germanium arsenide (space group P6_3mc) by r2SCAN+D4 -> calculated minimum vertical gap of the isolated monolayer minus its band gap 0.48 eV, IP of the freestanding monolayer 5.44 eV, vacuum potential step across an isolated monolayer 0.13 eV, calculated band gap shift of the free-standing single layer relative to the bulk 1.28 eV, net sheet magnetisation of a free-standing layer 0 μB per nm²
Br2PdRhSe2 (space group C2/m) by r2SCAN+rVV10 -> calculated minimum vertical gap of the isolated monolayer minus its band gap 0.17 eV, IP of the freestanding monolayer 6.05 eV, vacuum potential step across an isolated monolayer 0.00 eV, calculated band gap shift of the free-standing single layer relative to the bulk 0.21 eV, net sheet magnetisation of a free-standing layer 0 μB per nm²